1. Mg6K5CsF18 (Cmcm): r2SCAN+rVV10 average surface energy γ_avg of the Wulff particle 0.35 J/m^2, relative area of the most exposed facet family in the Wulff construction 64 %, Wulff shape flatness 3.6, elongation of the crystal's equilibrium form 1.01, Wulff shape sphericity Ψ 0.66, formation energy of a 5-nanometer particle -3.550 eV/atom
2. orthorhombic perovskite CaKF3: DFT (r2SCAN) formation energy from the elements -3.72 eV/atom
3. Ir3Zr3SiP2 (P-62m): DFT (r2SCAN) G-modulus 100 GPa, tensile modulus 263 GPa
4. BaSr5Fe2Ga2O12 (Amm2): r2SCAN+U bulk modulus 120 GPa
5. Sr3Cl2F4 (I4/mmm): r2SCAN+rVV10 magnetic moment 0.00 μ_B/atom
6. Ca2LiSi3 (111) (Fmmm): DFT (r2SCAN) (remark: on (111), with the saddle 0.32 eV below the gas) r2SCAN NH3(g) dissociative chemisorption barrier 0.00 eV
7. Ga9Na7S16 (P1): r2SCAN+rVV10 cell volume per atom 21.4 Å^3/atom
8. Ti5TaW3 (P31m): DFT (r2SCAN) bulk modulus 174 GPa
9. Ti15Ga5Sn4 (Ima2): DFT (r2SCAN) cell volume per atom 17.4 Å^3/atom
10. Sc8Cs2Ge4N3 (I4/mmm), spin-restricted: DFT (r2SCAN) formation energy from the elements -1.11 eV/atom
11. Cs7NaPt4Br8Cl16 (Cmm2): HSEsol formation energy from the elements -1.32 eV/atom
12. layered perovskite Ti2La2O7 (P2_1): DFT (r2SCAN) G-modulus 69 GPa, tensile modulus 179 GPa
13. K2SrAl4Si4 (I4/mmm): r2SCAN+rVV10 ρ_calc 2.58 g/cm³, energy relative to competing phases 33 meV/atom, cohesive energy E_c 3.68 eV/atom, density of states at the Fermi level 0.22 per eV per atom
14. SnTeO4F2 (P2/c): hybrid DFT (HSE06) theoretical energy band gap 3.25 eV
15. V4TlSe6S2 (Cm): DFT (r2SCAN) formation energy from the elements -0.89 eV/atom
16. GaCdYGe (P-3m1): DFT (r2SCAN) formation energy from the elements -0.51 eV/atom
17. IrSiTe (C2/c): r2SCAN+rVV10 cell volume per atom 19.3 Å^3/atom
18. RuSc2Ge2 (C2/m): DFT (r2SCAN) cell volume per atom 18.0 Å^3/atom
19. ZrTi4N4 (I4/m): a learned potential, on a structure that the potential relaxed and DFT didn't mean atomic volume of the structure optimised with a machine-learned potential and not with DFT 10.94 Å^3/atom, E_f (MLIP energy and geometry, not DFT-relaxed) -1.650 eV/atom, energy relative to competing phases from a machine-learning potential, on a geometry optimized with the potential but not with DFT 49 meV/atom
20. Ag2CuNa3As2 (C2/m), neutral V(Ag): DFT (r2SCAN) change in total cell magnetization due to one vacancy 0.00 μ_B
21. Ca20Si8O42C3 (P1): DFT (r2SCAN) cell volume per atom 13.3 Å^3/atom
22. IrRu2W (Ama2): DFT (r2SCAN) √⟨v_F²⟩ 4.24 10⁵ m/s, ħω_p,a 4.81 eV, b-axis plasma frequency 4.49 eV, Drude plasma frequency for E ∥ c 4.71 eV
23. ordered AlAs0.4375P0.5625 (P2/m): DFT (r2SCAN) magnetic moment 0.00 μ_B/atom
24. NaBC (P-6m2): DFT (r2SCAN) formation energy from the elements -0.12 eV/atom